Calculated properties

formula & space group & system & method & result \\
\hline
Ba2EuRuO6 & C2/m & - & HSE & calculated bandgap 2.23 eV \\
Cu$_2$MgTe$_3$ & P2$_1$/m & - & r2SCAN+rVV10 & real part of the dielectric function at 633 nm 3.2; ε″(633 nm) 1.1 \\
Cs$_2$P$_2$Se$_6$ & Immm & - & r2SCAN + SOC & energy separation of the spin-split valence bands 0.00 meV; valence-band spin-splitting constant 0.00 eV Å; conduction band spin-splitting energy 0.00 meV; SOC-induced spin-splitting parameter α (conduction band) 0.00 eV Å \\
Pd$_3$Cu$_2$Au$_4$ & C2/m & - & r²SCAN & imaginary part of the interband dielectric function at 3 eV 10; imaginary part of the interband dielectric function at 5 eV 5.1 \\
Sr2PdSnO6 & P21/c & - & r²SCAN & bandgap (r2SCAN, SOC not included) 0.94 eV \\
Ba$_6$N$_3$Te & P2$_1$/m & - & r2SCAN+rVV10 & mean net atomic charge of Ba from Bader analysis 1.14 e; mean net atomic charge of N from Bader analysis -1.81 e; mean net atomic charge of Te from Bader analysis -1.43 e \\
La$_2$ScAg$_2$ & P4/mbm & - & r²SCAN & cell volume per atom 27.8 A^3/atom \\
Sr2MgAs2 & Cmc21 & - & GW (G0W0 from r2SCAN) & calculated lowest direct bandgap 2.26 eV; Z factor at the valence band edge 0.76; renormalisation factor Z at the conduction-band minimum 0.79; calculated E$_{gap}$ with SO coupling 2.20 eV; calculated smallest direct gap including spin–orbit coupling (SOC) 2.20 eV \\
NbRu$_3$ & I4/mmm & 99Ru Mössbauer spectroscopy & r²SCAN & average isomer shift relative to Ru metal 0.03 mm/s \\
ScInO & R-3m & - & r²SCAN & V$_{zz}$(Sc) 2.68 ×10²¹ V/m²; electric field gradient asymmetry η at the scandium nucleus 0.00; absolute value of eQV_zz/h at the scandium nucleus 14.3 MHz; highest-frequency Sc NQR line 3.06 MHz; V$_{zz}$(In) -16.6 ×10²¹ V/m²; electric field gradient asymmetry η at the indium nucleus 0.00 \\
Rh$_6$Ga$_5$ & Immm & - & r²SCAN & volume-normalized absorption cross section of a small nanosphere in water (400–700 nm) 17 μm²/μm³; volume-normalized absorption cross section of a small nanosphere in water (700–1350 nm) 7.5 μm²/μm³ \\
Sc$_6$Co$_7$Al$_{16}$ & Fm-3m & - & r²SCAN & mean net atomic charge of Sc from Bader analysis 1.39 e; mean net atomic charge of Co from Bader analysis -3.69 e; mean net atomic charge of Al from Bader analysis 1.10 e \\
Rb$_2$NbSBr$_5$ & I4mm & - & r2SCAN+rVV10 shifted to the HSE06 gap & long-wavelength index of refraction 2.09; ε$_∞$ 4.39; index of refraction at 589 nm 2.26; double refraction at long wavelengths 0.086; Δn(589 nm) 0.075; optical absorption edge at 1 μm⁻¹ (direct transitions only) 2.68 eV \\
CaInSn4 & Cmmm & - & r²SCAN & spectral reflectance R(λ) at 450 nm 75 %; spectral reflectance R(λ) at 550 nm 77 %; spectral reflectance R(λ) at 633 nm 77 %; spectral reflectance R(λ) at 650 nm 78 % \\
CuC$_{10}$N$_2$H$_8$Cl$_4$ & P-1 & - & r2SCAN+rVV10 & V$_{zz}$(N) -5.55 ×10²¹ V/m²; electric field gradient asymmetry η at the nitrogen nucleus 0.08; absolute value of eQV_zz/h at the nitrogen nucleus 2.74 MHz; highest-frequency N NQR line 2.11 MHz; V$_{zz}$(Cu) -9.87 ×10²¹ V/m²; electric field gradient asymmetry η at the copper nucleus 0.11 \\
V$_3$O$_2$Te$_4$ & C2/m & - & r2SCAN+rVV10 & ΔE$_f$ -1.10 eV atom⁻¹ \\